Q: What does r2SCAN+rVV10 give for the reaction NH2* + Si(OH)(OtBu)3 → C12H27O4Si* + NH3 (Si(OH)(OtBu)3 = tris(tert-butoxy)(hydroxy)silane) on amorphous Si3N4 with 4.3 NH2 and 4.3 NH per nm² (1.16 nm² cell) (remark: not checked against measurements; its edge-sharing tetrahedra may be unusually reactive; one patch of a glass that a learned potential made; the slab has a lower form)?
A: The overall energy change of reaction from isolated reactants to isolated products is -1.51 eV and the overall reaction energy, separated reactants to separated products (annealed surface) is -1.71 eV.